Computed values

[r²SCAN+rVV10 with HSE06 band edges] Ba2GaGeN [No. 11], nitrogen monovacancy (V_N) (remark: further charges may be stable): transition level above valence band (+1/0) = 0.37 eV, transition level below conduction band (+1/0) = 0.01 eV
[r²SCAN+rVV10] Cd2TeSe(10-10) surface [No. 156], CdTe-terminated, with CdSe beneath, from the bulk band edges: ionization potential = 5.57 eV
[DFT (r2SCAN)] Y3MgRuIr2Zn2(031) surface [No. 38], terminated by a half-occupied layer of Zn, with MgZn beneath: work function = 4.04 eV
[DFT (r2SCAN)] monoclinic zinc metasilicate pyroxene: formation energy = -2.46 eV per atom [lab value: formation enthalpy = -1262 kJ/mol, or -2.616 eV/atom (monoclinic, 298 K)]